DFT results

melt-quenched amorphous InGaZnO$_{4}$ (quench rate 270 K/ps), In atom (with a share of the trapped electrons; neighbours O at 2.15, 2.25, 2.31 and 2.47 Å; nearest metal In at 3.02 Å; 2.59 Å from the defect) at interstitial H (charge -1; as a hydroxyl; nearest metals Zn at 2.3 Å, In at 2.5 Å, In at 2.6 Å, In at 2.7 Å and In at 2.9 Å) / r2SCAN (remark: such values missed their lab check, which had only other elements; a learned potential made the glass; metals trap two of the electrons, and in HSE06 such forms are almost never as stable as charge +1) / nuclear quadrupole interaction constant C_Q(¹¹⁵In): -254 MHz / electric field gradient asymmetry parameter: 0.46